Calculated properties

compound; space group; system; functional; total magnetic moment per atom [μ_B/atom]
RuAg intermetallic; P3m1, #156; -; r2SCAN-L; 0.17
Y3Fe2Cd; P4/mmm; on the lattice of Y3Fe2Zn; PBEsol; 0.38
PdFeOTe; P4/nmm, #129; -; PBEsol; 0.77
silver cobalt palladium arsenide AgCoPd2As2; P-4m2, #115; -; HISS; 0.39